Simulation summary

Task: estimate the r2SCAN result for an In atom (bonded to 5 O at 2.07 to 2.28 Å) in a-InGaZnO (In:Ga:Zn = 3:1:2) (undefected host, quenched structure no. 7) (remark: such values missed their lab check, which had only other elements; a learned potential made the glass).
Answer: nuclear quadrupole interaction constant C_Q(¹¹⁵In) -215 MHz and electric field gradient asymmetry parameter 0.56

Q: What does RPBE-D3//r2SCAN+rVV10 give for H2O2 adsorbed on the hydroxylated bixbyite Y2O3 (111) surface (3.1 bridging OH nm⁻²) (molecular adsorption, coverage 0.52 nm⁻²) (remark: not checked against measurements; at best metastable, as a reacted form is lower in r2SCAN+rVV10; a bond of the surface opens)?
A: The adsorption energy, defined as E(adsorbate/surface) − E(surface) − E(free adsorbate) is -1.25 eV.

Q: What does RPBE give for a single Cu adatom on the Mo(110) surface whose outermost layer is one-quarter Pb (remark: the same calculation in r2SCAN+rVV10 missed its lab check on metal adatoms; the added element's arrangement is assumed)?
A: The adsorption energy referenced to the isolated gas-phase atom (negative if bound) is -2.632 eV.

Q: What does LAK on r2SCAN geometries give for an O atom (bonded to 3 In and 1 Zn; 3.64 Å from the defect) at interstitial H (charge -1; as a hydroxyl; nearest metals Zn at 2.6 Å, In at 2.7 Å, In at 2.8 Å, Zn at 2.9 Å and In at 3.1 Å) in amorphous indium zinc oxide with an atomic In:Zn ratio of 2:1 (remark: such values missed their lab check; a learned potential made the glass; it may ionize in a larger cell; metals trap two of the electrons, and in HSE06 such forms are almost never as stable as charge +1; the sign means little, as η is near 1)?
A: The ¹⁷O NMR quadrupolar coupling parameter C_Q is -2.17 MHz.